Formula  Space group  Theory  Remark  Result
VRh3(100) [Pm-3m]/Y3TaO7(010) [C2221]  -  r²SCAN+rVV10  this method failed a lab check: work of separation  work of separation 1.54 J/m²
Li(100) [Im-3m]/SrPd5(10-10) [P6/mmm]  -  r²SCAN+rVV10  -  work of separation 2.92 J/m²; shortest distance across the interface 2.32 Å; contact potential Vc -2.24 eV
Ti4N(110)  Cmmm, No. 65  r2SCAN  -  surface energy 2.19 J/m²
TaV2C  C2221, No. 20  r2SCAN  -  exothermicity of the reaction with Mg(s) 0.00 eV per Mg atom; first-step mass gain due to Mg uptake 0.0 %
a-SiO2/a-HfO2 (oxide layer: 75% B + 25% Na)  -  r2SCAN  a learned potential made the glass  threshold voltage shift -0.814 V; thickness increment Δt 2.06 Å; energy difference ΔE per cation relative to the parent oxide crystal -0.379 eV
SrF2(111) [Fm-3m]/Al2O3(0001) [R-3c]  -  r²SCAN+rVV10  -  work of separation 1.08 J/m²; shortest distance across the interface 1.77 Å; interface dipole potential step ΔV -0.307 eV
Mg3Se2S(101)  Cc, No. 9  r2SCAN  -  surface energy 0.58 J/m²
AgAlS2(101) [I-42d]/SrZrO3(110) [Pm-3m], fit 2  -  r²SCAN+rVV10  -  work of separation 1.63 J/m²; shortest distance across the interface 1.74 Å; interface dipole potential step ΔV 2.08 eV